Computed values

At the transition-state theory on r2SCAN+rVV10 level, the reaction Ge-H* + Ge2H6 → Ge-GeH3* + GeH4 on Ge(100)-(2×1) with two H per dimer, one on each dimer atom (1.28 nm² cell, gas at 10 Pa) (remark: this method missed its lab check on sticking probabilities; a lower path may exist; with estimated vibrations) shows a log10 of net reaction events per site per second at 150 °C, disregarding competing reactions of -21.2, a log10 of net reaction events per site per second at 250 °C, disregarding competing reactions of -17.0, a log10 of net reaction events per site per second at 350 °C, disregarding competing reactions of -14.2 and a log10 of net reaction events per site per second at 450 °C, disregarding competing reactions of -12.1. According to transition-state theory on r2SCAN+rVV10, the reaction [C4H4N]* + Ru(tmm)(CO)3 → [C4H4N]Ru(tmm)(CO)2* + CO (Ru(tmm)(CO)3 = tricarbonyl(trimethylenemethane)ruthenium) at a full inhibitor layer of pyrrole (bound by pyrrole → C4H4N* + ½ H2; 3.9 per nm²) on bare TiN(100) (1.78 nm² cell, gas at 10 Pa) (remark: not checked against measurements; a higher saddle may lie on the way; from a constrained structure, not a true saddle; other bonds change too; with estimated vibrations) has a log10 of net reaction events per site per second at 150 °C, disregarding competing reactions of -20.4, a log10 of net reaction events per site per second at 250 °C, disregarding competing reactions of -17.0 and a log10 of net reaction events per site per second at 350 °C, disregarding competing reactions of -14.6. According to transition-state theory on optB88-vdW//r2SCAN+rVV10, the reaction [C6H5N]H* + Ru(EtCp)(NC4H4) → [C6H5N]Ru(NC4H4)* + EtCpH (Ru(EtCp)(NC4H4) = (ethylcyclopentadienyl)(pyrrolyl)ruthenium) at a full inhibitor layer of aniline (bound by aniline → C6H6N* + ½ H2; 1.9 per nm²) on bare Ru(0001) (1.57 nm² cell, gas at 10 Pa) (remark: not checked against measurements; a higher saddle may lie on the way; other bonds change too; with estimated vibrations) has a log10 of net reaction events per site per second at 150 °C, disregarding competing reactions of -8.9, a log10 of net reaction events per site per second at 250 °C, disregarding competing reactions of -4.7 and a log10 of net reaction events per site per second at 350 °C, disregarding competing reactions of -1.9. According to transition-state theory on r2SCAN+rVV10, the reaction OH* + tBuCOOH → O2CtBu* + H2O (tBuCOOH = pivalic acid) on methyl-terminated amorphous SiO$_{2}$ with residual OH (2.8 Si-CH$_{3}$ and 1.4 OH per nm²), a model of SiOCH (1.45 nm² cell, gas at 10 Pa) (remark: this method missed its lab check on sticking probabilities; one patch of a glass that a learned potential made; the slab may have a lower form) has a log10 of net reaction events per site per second at 150 °C, disregarding competing reactions of -3.6, a log10 of net reaction events per site per second at 250 °C, disregarding competing reactions of -3.2, a log10 of net reaction events per site per second at 350 °C, disregarding competing reactions of -2.9 and a log10 of net reaction events per site per second at 450 °C, disregarding competing reactions of -2.6. At the transition-state theory on optB88-vdW//r2SCAN+rVV10 level, the reaction O-[C4H12NSi]* + Hf(MeCp)2Me2 → O-Hf(MeCp)2Me* + [C4H12NSi]Me (Hf(MeCp)2Me2 = dimethylbis(methylcyclopentadienyl)hafnium) at a full inhibitor layer of bis(dimethylamino)dimethylsilane (bound by SiMe2(NMe2)2 + H* → SiC4H12N* + C2H7N; 1.7 per nm²) on amorphous HfO2 with 6.7 OH per nm² (1.19 nm² cell, gas at 10 Pa) (remark: not checked against measurements; crowded by its periodic images; from a constrained structure, not a true saddle; one patch of a glass that a learned potential made; other bonds change too; the final products' energy is unknown; with estimated vibrations) shows a log10 of net reaction events per site per second at 150 °C, disregarding competing reactions of -37.4, a log10 of net reaction events per site per second at 250 °C, disregarding competing reactions of -30.9 and a log10 of net reaction events per site per second at 350 °C, disregarding competing reactions of -26.4. According to transition-state theory on rev-vdW-DF2//r2SCAN+rVV10, the reaction aniline → NHPh* + H* (by N-H scission) on amorphous Al2O3 with 7.2 OH per nm² (1.11 nm² cell, gas at 10 Pa) (remark: this method missed its lab check on sticking probabilities; one patch of a glass that a learned potential made; other bonds change too; the product can fall back, so it assumes a further step that takes 1 s; the slab has a lower form; with estimated vibrations) has a log10 of net reaction events per site per second at 150 °C, disregarding competing reactions of -7.6, a log10 of net reaction events per site per second at 250 °C, disregarding competing reactions of -8.4, a log10 of net reaction events per site per second at 350 °C, disregarding competing reactions of -9.4 and a log10 of net reaction events per site per second at 450 °C, disregarding competing reactions of -10.0. According to transition-state theory on rev-vdW-DF2//r2SCAN+rVV10, the reaction SiH2I2 → SiHI2* + H* at a full inhibitor layer of butanethiol (bound by BuSH → C4H9S* + ½ H2; 6.1 per nm²) on clean (111) surface of copper (1.48 nm² cell, gas at 10 Pa) (remark: not checked against measurements; a higher saddle may lie on the way; an unconfirmed saddle; assumes that the H is carried off; other bonds change too; the inhibitors move aside, over an unknown barrier; with estimated vibrations) has a log10 of net reaction events per site per second at 250 °C, disregarding competing reactions of -20.7, a log10 of net reaction events per site per second at 400 °C, disregarding competing reactions of -15.8 and a log10 of net reaction events per site per second at 550 °C, disregarding competing reactions of -12.7. At the transition-state theory on ωB97M-V//r2SCAN+rVV10 level, the reaction pyrrole → NC4H4* + H* (by N-H scission, opening one of the surface's Si-N bonds) on NH$_{2}$/NH-terminated amorphous Si$_{3}$N$_{4}$ (4.3 NH$_{2}$/nm², 4.3 NH/nm²) (1.16 nm² cell, gas at 10 Pa) (remark: r2SCAN+rVV10 missed its lab check on sticking probabilities; a lower path may exist; its edge-sharing tetrahedra may be unusually reactive; one patch of a glass that a learned potential made; the product can fall back, so it assumes a further step that takes 1 s; the slab has a lower form) shows a log10 of net reaction events per site per second at 150 °C, disregarding competing reactions of -8.7, a log10 of net reaction events per site per second at 250 °C, disregarding competing reactions of -7.2, a log10 of net reaction events per site per second at 350 °C, disregarding competing reactions of -7.7 and a log10 of net reaction events per site per second at 450 °C, disregarding competing reactions of -8.4. At the transition-state theory on optB88-vdW//r2SCAN+rVV10 level, the reaction MoO2Cl2 → MoO2Cl* + Cl* at a full inhibitor layer of butanoic acid (bound by nPrCOOH → C4H7O* + O* + ½ H2; 3.9 per nm²) on clean (110) surface of molybdenum (1.54 nm² cell, gas at 10 Pa) (remark: not checked against measurements; a lower path may exist; from a constrained structure, not a true saddle; the inhibitors move aside, over an unknown barrier; the product can fall back, so it assumes a further step that takes 1 s; the top may be a constrained point on the way into the layer; with estimated vibrations) shows a log10 of net reaction events per site per second at 250 °C, disregarding competing reactions of -2.1, a log10 of net reaction events per site per second at 400 °C, disregarding competing reactions of -4.8 and a log10 of net reaction events per site per second at 550 °C, disregarding competing reactions of -6.5. According to transition-state theory on r2SCAN+rVV10, the reaction HfCp(NMe2)3 → C11H22HfN3* + H* (by C-H scission; HfCp(NMe2)3 = (cyclopentadienyl)tris(dimethylamido)hafnium) at a full inhibitor layer of iodoethane (bound by EtI → C2H4* + I* + ½ H2; 2.7 per nm²) on clean (110) surface of tungsten (1.48 nm² cell, gas at 10 Pa) (remark: not checked against measurements; a product has no bond to the surface, and might desorb; an unconfirmed saddle; assumes that the H is carried off; the inhibitors move aside, over an unknown barrier; with estimated vibrations) has a log10 of net reaction events per site per second at 150 °C, disregarding competing reactions of -6.6, a log10 of net reaction events per site per second at 250 °C, disregarding competing reactions of -6.7 and a log10 of net reaction events per site per second at 350 °C, disregarding competing reactions of -6.8. At the transition-state theory on optB88-vdW//r2SCAN+rVV10 level, the reaction MoO2Cl2 → MoO2Cl* + Cl* at a full inhibitor layer of aniline (bound by aniline → aniline*; 1.8 per nm²) on bare Pt(111) (1.67 nm² cell, gas at 10 Pa) (remark: not checked against measurements; an unconfirmed saddle; the product can fall back, so it assumes a further step that takes 1 s; with estimated vibrations) shows a log10 of net reaction events per site per second at 250 °C, disregarding competing reactions of 2.0, a log10 of net reaction events per site per second at 400 °C, disregarding competing reactions of -1.4 and a log10 of net reaction events per site per second at 550 °C, disregarding competing reactions of -3.5. According to transition-state theory on optB88-vdW//r2SCAN+rVV10, the reaction O-[C3H9Si]* + Ru(EtCp)2 → O-Ru(EtCp)* + [C3H9Si]EtCp (Ru(EtCp)2 = bis(ethylcyclopentadienyl)ruthenium) at a full inhibitor layer of (dimethylamino)trimethylsilane (bound by SiMe3(NMe2) + H* → SiC3H9* + C2H7N; 2.7 per nm²), less one molecule per cell, on amorphous WO$_{3}$ with 4.1 OH/nm² (model of the native oxide on W) (1.46 nm² cell, gas at 10 Pa) (remark: not checked against measurements; from a constrained structure, not a true saddle; one patch of a glass that a learned potential made; the final products' energy is unknown; with estimated vibrations) has a log10 of net reaction events per site per second at 150 °C, disregarding competing reactions of -56.2, a log10 of net reaction events per site per second at 250 °C, disregarding competing reactions of -45.7 and a log10 of net reaction events per site per second at 350 °C, disregarding competing reactions of -38.5.